Calculated properties

1. Ga₄B₃As₇ (space group No. 160): GGA-PBEsol energy of formation 0.01 eV/atom
2. B₅N₂P₂Sb (space group No. 160): HSE energy of formation 0.19 eV/atom